DFT results

ordered Hf₀.₅Ti₀.₅Si₂ [Amm2], Ti_Si⁰ center (site 4 of 4), 30-site supercell | DFT (r2SCAN) | electronic density of states near the Fermi level (within about 0.4 eV): 0.345 states/eV per atom
CNNb₂ [Pm] | LAK | electronic density of states near the Fermi level (within about 0.4 eV): 0.400 states/eV per atom
Se₂Te₂TiW [P6̄m2], Se_Te⁰ center, 24-site supercell | DFT (LDA) | electronic density of states near the Fermi level (within about 0.4 eV): 0.452 states/eV per atom
Ti5C2N3 [I4/mmm] | PW91 | electronic density of states near the Fermi level (within about 0.4 eV): 0.333 states/eV per atom
NbS₃TeW [P3m1], Ga_Nb center, 1 out of 4 | PBE+D3(BJ) | electronic density of states near the Fermi level (within about 0.4 eV): 0.272 states/eV per atom
PtPdSi (platinum palladium silicide) [I4̄m2], V_Pt⁰ center, 24-site supercell | r2SCAN+rVV10 | electronic density of states near the Fermi level (within about 0.4 eV): 0.390 states/eV per atom
intermetallic TiNbCuAl₅ [P4/mmm], Zr_Nb center, 1 out of 4 | DFT (PBEsol) | electronic density of states near the Fermi level (within about 0.4 eV): 0.704 states/eV per atom
ZrTiN2 [R-3m] | DFT (LDA) | electronic density of states near the Fermi level (within about 0.4 eV): 0.390 states/eV per atom
ordered PtS₀.₆Se₁.₄ [P3m1] | DFT (LDA) | electronic density of states near the Fermi level (within about 0.4 eV): 0.284 states/eV per atom
Ti3NbCo8 [P-4m2] | rev-vdW-DF2 | electronic density of states near the Fermi level (within about 0.4 eV): 1.407 states/eV per atom
ordered W₀.₅Mo₀.₅ [Cmmm], Nb_Mo center, doped with 25% niobium | DFT (PBE) | electronic density of states near the Fermi level (within about 0.4 eV): 0.500 states/eV per atom
Ti3CN2 [P21/m] | DFT (LDA) | electronic density of states near the Fermi level (within about 0.4 eV): 0.361 states/eV per atom